DFT results

Compound; Symmetry; Case; Functional; Result
orthorhombic Pd₆Au₅In; Immm, no. 71; neutral vacant Pd site (next to 6 Au, 2 In and 4 Pd), 36-atom cell, from the pure elements; SevenNet-0 (machine-learned potential); energy of formation 0.81 eV
cubic Sc₄O; Pm3̄m, no. 221; neutral vacant Sc site (14-fold site), 35-atom cell; HSE06; D(E) averaged from about 0.4 eV below to about 0.4 eV above EF 0.964 states/eV per atom
RbScO2; -; (110) film, about 10 Å thick (on the ordered crystal's own axes), with K for the outermost Rb; HISS; calculated energy gap 4.68 eV
tetragonal Nb₅VW₄; P4/mmm, no. 123; (110) surface, 9.0 Å film; HSE06; calculated energy gap 0.00 eV